1. solid Cu4(C9H18N3)2(hmds)2 (C9H18N3 has SMILES CCN(CC)C(=[N-])N1CCCC1), crystalline molecular solid, P-1 symmetry, primitive-cell Z = 1: rev-vdW-DF2 average copper–nitrogen bond length 1.874 Å, mean bridged Cu-Cu distance 2.702 Å, shortest intermolecular H···H distance 2.16 Å, intermolecular d_min(C···H) 2.90 Å, shortest intermolecular C···C distance 3.65 Å
2. solid Cu3(C5H4F3N2)3 (C5H4F3N2 has SMILES Cc1cc(C(F)(F)F)n[n-]1), molecular crystal, space group Cc, 2 formula units per primitive cell: rev-vdW-DF2 average copper–nitrogen bond length 1.848 Å, intermolecular d_min(N···H) 2.58 Å, intermolecular d_min(F···H) 2.46 Å, intermolecular d_min(F···C) 3.06 Å, shortest intermolecular Cu···Cu distance 3.65 Å